{"formula": "body-centered cubic Nb(110) deposited on tetragonal GeO2(100)", "xc": "r2SCAN+rVV10", "remark": "this method failed a lab check: work of separation", "separation work [J/m2]": 3.81}
{"formula": "Pd(111)/MoC(10−11) stack", "xc": "r2SCAN+rVV10", "ideal work of separation (W_sep) [J/m2]": 4.10, "interfacial work of adhesion (bounded above by 2γ of the metal) [J/m2]": 3.78, "angle of contact [deg]": 0, "equilibrium interface separation deq [Å]": 2.12}
{"formula": "orthorhombic Cu2SnTe3(010) deposited on cubic Cu3TaS4(110)", "xc": "r2SCAN+rVV10", "remark": "this method failed a lab check: work of separation", "separation work [J/m2]": 0.605}
{"formula": "cubic ZrMo2(110) deposited on rhombohedral LaAlO3(10-14)", "xc": "r2SCAN+rVV10", "remark": "this method failed a lab check: work of separation", "separation work [J/m2]": 2.51}